Computed values

According to RPBE, grain-boundary diffusion of Bi along the Σ11 (113)[1-10] symmetric tilt boundary of fcc Ir (remark: the same calculation in r2SCAN missed its lab check) has a substitutional Bi energy relative to the most stable Bi site there of 0.26 eV and an energy of the Bi–vacancy complex on Ir sites above the most stable Bi configuration there of 0.00 eV.